Computed values

compound, case, functional, result
"La,P co-doped antipolar orthorhombic Pbca Hf0.5Zr0.5O2 with 6.25% La and 6.25% P on the cation sites", "fully relaxed, single Hf14Zr14La2P2O64 SQS", r2SCAN+rVV10, average QTAIM atomic charge of La 2.17 e; average QTAIM atomic charge of Hf 2.73 e; average QTAIM atomic charge of Zr 2.68 e; average QTAIM atomic charge of P 3.86 e; average QTAIM atomic charge of O -1.37 e
"non-polar orthorhombic (Pbcn) HfO2 with La on 6.25% of the cation sites and compensating vacancies on 1.56% of the O sites, with the dopants filling adjacent cation planes in turn, normal to the polar phase's b axis", "supercell of Hf30La2O63, σ_ij = 0 for all components", r2SCAN+rVV10, average QTAIM atomic charge of La 2.17 e; average QTAIM atomic charge of Hf 2.73 e; average QTAIM atomic charge of O -1.37 e
"orthorhombic Hf0.5Zr0.5O2 (Pbcn, nonpolar) doped with 6.25 cation% La and 3.12 anion% H", "fully relaxed, single Hf15Zr15La2O62H2 SQS", r2SCAN+rVV10, average QTAIM atomic charge of La 2.15 e; average QTAIM atomic charge of Hf 2.73 e; average QTAIM atomic charge of Zr 2.69 e; average QTAIM atomic charge of O -1.36 e; average QTAIM atomic charge of H -0.63 e
antipolar orthorhombic (Pbca) Hf0.5Zr0.5O2 with La on 6.25% of the cation sites and Cl on 3.12% of the anion sites, "stress-free, one quasi-random Hf15Zr15La2O62Cl2 cell", r2SCAN+rVV10, average QTAIM atomic charge of La 2.16 e; average QTAIM atomic charge of Hf 2.72 e; average QTAIM atomic charge of Zr 2.68 e; average QTAIM atomic charge of O -1.35 e; average QTAIM atomic charge of Cl -0.70 e